Q: What does r2SCAN+rVV10//rev-vdW-DF2 give for CH3NCH* → CH3N* + CH* on Co/Si-terminated CoSi2(110) (remark: not checked against measurements)?
A: The reaction energy (each species adsorbed separately) is -0.70 eV.

Q: What does r2SCAN+rVV10//rev-vdW-DF2 give for the reaction Hf(N(CH3)2)3(NH3)(Cp)* → Hf(N(CH3)2)3(Cp)* + NH3* on Hf/N-terminated HfN(100) (remark: this method puts whole depositions too far uphill)?
A: The reaction energy (each species adsorbed separately) is -0.55 eV.